{"compound": "bare C54-TiSi2(001)", "system": "surface Ti atom (bonded to 8 Si, and to S of the adsorbate; level with the adsorbate-free surface's top heavy atom) beside intact adsorbed COS, coverage 0.64 per nm²", "method": "r2SCAN ΔSCF on r2SCAN+rVV10 geometries", "remark": "its lab check passed, but had no case like this; the thin slab distorts; the surface is metastable, as it has a lower form; partly dissociated, with a bond stretched by over 18%", "Ti 2p3/2 BE shift from the substrate signal [eV]": 0.50, "initial-state term of ΔEB(Ti 2p3/2) relative to the substrate line [eV]": 0.85, "ΔBE_final(Ti 2p3/2) vs. substrate peak [eV]": -0.35}
{"compound": "TiN(111), with a full layer of NH in the places of the next N", "system": "surface Ti atom (bonded to 3 N, and to 2 F of the adsorbate; 1.0 Å above the adsorbate-free surface's top heavy atom) beside reacted XeF2 (split into Xe (with no bond to the surface) and 2 × F (on Ti)), coverage 1.08 per nm²", "method": "PBEsol ΔSCF on r2SCAN+rVV10 geometries", "remark": "its lab check passed, but had no case like this; an idealized termination; other products may be lower", "Ti 2p3/2 BE shift from the substrate signal [eV]": 1.30}
{"compound": "anatase TiO2(001) hydroxylated to 4.7 terminal OH groups/nm²", "system": "surface Ti atom (bonded to 5 O, and to O of the adsorbate; 1.6 Å below the adsorbate-free surface's top heavy atom; one of 3 alike) beside intact adsorbed Hf(OMe)4, coverage 0.78 per nm²", "method": "r2SCAN ΔSCF on r2SCAN+rVV10 geometries", "remark": "its lab check passed, but had no case like this; the real surface's full reconstruction is left out; less sure for a transition metal in a compound", "Ti 2p3/2 BE shift from the substrate signal [eV]": -0.10, "initial-state term of ΔEB(Ti 2p3/2) relative to the substrate line [eV]": -0.15, "ΔBE_final(Ti 2p3/2) vs. substrate peak [eV]": 0.05}